Calculated properties

bare W(110) versus amorphous Si3N4 with 4.3 NH2 and 4.3 NH per nm², initial uptake of MoF6 with no inhibitor, p_precursor = 10 Pa; transition-state theory on r2SCAN+rVV10 (no better than guessing on published processes) (remark: this method missed its lab check on sticking probabilities; first steps on ideal surfaces, not a film's selectivity; one patch of a glass that a learned potential made; the slab has a lower form; this approach missed its lab check on selectivity; uptake on W(110) may be too high); log10[uptake rate on W(110) / uptake rate on Si3N4] at 250 °C: 0.2; log10[uptake rate on W(110) / uptake rate on Si3N4] at 400 °C: 1.0; log10[uptake rate on W(110) / uptake rate on Si3N4] at 550 °C: 1.7